[r²SCAN+rVV10] magnesium cluster (n = 4) on a bare GaN(10-10) substrate, unreacted adsorbed state (remark: this method missed its lab check): energy change on going from the flat-lying to the heaped or upright form = 0.29 eV
[rev-vdW-DF2] solid Lu(phen)(acac)3, molecular solid, P21/c, 4 f.u. per primitive cell, assumed isostructural with the erbium analogue: average Lu–O bond length = 2.269 angstrom, average Lu–N bond length = 2.483 angstrom, smallest intermolecular O–H separation = 2.23 angstrom, smallest intermolecular C–H separation = 2.56 angstrom, shortest H···H contact between neighboring molecules = 2.23 angstrom, smallest intermolecular Lu–C separation = 4.05 angstrom